DFT results

1. 3C-SiC (F-43m) with Be on 1.56% of the Si sites (7.6×10²⁰ cm⁻³), periodic array of neutral dopants, at the undoped r2SCAN lattice, site symmetry 3m: r2SCAN (remark: not checked against measurements; another form is close in energy, and other methods may prefer it) change from spin-orbit coupling in the Fermi level's depth in the band (undoped host with as many holes in rigid bands) 0.005 eV
2. Be-doped BAs (F-43m, 3.12% of B sites substituted, 1.1×10²¹ cm⁻³), host at its undoped r2SCAN lattice constants, with an ordered array of neutral impurities: r2SCAN (remark: not checked against measurements) change from spin-orbit coupling in the Fermi level's depth in the band (undoped host with as many holes in rigid bands) 0.064 eV
3. BAs (F-43m) at a substitutional Zn doping level of 5.7×10²⁰ cm⁻³ (B-site dopant fraction x = 1.56%), host at its undoped r2SCAN lattice constants, with an ordered array of neutral impurities: r2SCAN (remark: not checked against measurements) change from spin-orbit coupling in the Fermi level's depth in the band (undoped host with as many holes in rigid bands) 0.062 eV
4. CdTe (F-43m) with P on 6.25% of the Te sites (9.0×10²⁰ cm⁻³), periodic array of neutral dopants, at the undoped r2SCAN+rVV10 lattice: r2SCAN (remark: not checked against measurements) change from spin-orbit coupling in the Fermi level's depth in the band (undoped host with as many holes in rigid bands) 0.146 eV
5. Ge-doped BAs (F-43m, 3.12% of As sites substituted, 1.1×10²¹ cm⁻³), host at its undoped r2SCAN lattice constants, with an ordered array of neutral impurities: r2SCAN (remark: not checked against measurements) change from spin-orbit coupling in the Fermi level's depth in the band (undoped host with as many holes in rigid bands) 0.064 eV
6. Ge-doped GaP (F-43m, 6.25% of P sites substituted, 1.5×10²¹ cm⁻³), host at its undoped r2SCAN lattice constants, with an ordered array of neutral impurities: r2SCAN (remark: not checked against measurements) change from spin-orbit coupling in the Fermi level's depth in the band (undoped host with as many holes in rigid bands) 0.027 eV
7. Re-substituted 2H-MoS₂ (P63/mmc, 3.12% of Mo replaced, N_Re = 5.8×10²⁰ cm⁻³), bulk layered solid, periodic dopant array in the neutral charge state, lattice constrained to that of the undoped solid (r2SCAN+rVV10): r2SCAN on r2SCAN+rVV10 geometries (remark: not checked against measurements) change from spin-orbit coupling in the Fermi level's depth in the band (undoped host with as many electrons in rigid bands) 0.000 eV
8. InAlP2 (P-4m2) with Be on 3.12% of the In sites (3.4×10²⁰ cm⁻³), ordered alloy, periodic array of neutral dopants, at the undoped r2SCAN lattice: r2SCAN (remark: not checked against measurements) change from spin-orbit coupling in the Fermi level's depth in the band (undoped host with as many holes in rigid bands) 0.024 eV
9. Br-doped wurtzite CdSe (P6₃mc) with 6.25% of the Se sites replaced by Br (1.1×10²¹ cm⁻³), ordered array of charge-neutral dopants, undoped lattice constants from r2SCAN+rVV10: r2SCAN (remark: not checked against measurements) change from spin-orbit coupling in the Fermi level's depth in the band (undoped host with as many electrons in rigid bands) 0.001 eV
10. 4H-SiC (P63mc) with Bi on 1.56% of the C sites (7.6×10²⁰ cm⁻³), periodic array of neutral dopants, site beside 4 Si (hexagonal), at the undoped r2SCAN lattice, site symmetry 3m: r2SCAN (remark: not checked against measurements; another form is close in energy, and other methods may prefer it) change from spin-orbit coupling in the Fermi level's depth in the band (undoped host with as many electrons in rigid bands) 0.000 eV